Calculated properties

DFT-r2SCAN predicts that a Ga atom (with a share of the trapped electrons; neighbours O at 1.93, 2.02 and 2.05 Å; nearest metal Zn at 2.47 Å; 1.67 Å from the defect) at an O vacancy holding one H (charge -1; as H on metal; the missing O was bonded to 2 Ga and 1 Zn; nearest metals Zn at 1.5 Å, Ga at 1.7 Å, Ga at 2.1 Å, In at 3.3 Å and In at 3.8 Å) in low-density amorphous InGaZnO4 (5.24 g/cm³) (remark: such values missed their lab check; a learned potential made the glass; metals trap two of the electrons, and in HSE06 such forms are almost never as stable as charge +1) has a quadrupole interaction constant C_Q of the ⁷¹Ga nucleus of -33.6 MHz and an asymmetry parameter of the nuclear quadrupole interaction of 0.25.